Simulation summary

formula; symmetry; system; functional; theoretical band-gap energy [eV]
Ag3VSe4; Imm2; -; HSE06; 0.00
HgLi2GeS2Se2; Fmm2; -; revTPSS; 1.30
GaIn5P4Sb2; Pmm2; +1.6% biaxial strain in the (010) plane, other dimensions held; HSE06; 0.31
SrCaPd8Sn4; I422; -; HSE06; 0.00
NaP3O8; C2/m; -1% uniaxial strain along [001]; DSH; 9.35
WTa2Ge2; P4/mbm; -; HSEsol; 0.00
C2H6Br2SSe; P21/c; -; GW (G0W0 from r2SCAN); 4.22
InPSTe2; Imm2; at 0.5 GPa; HSE06; 0.00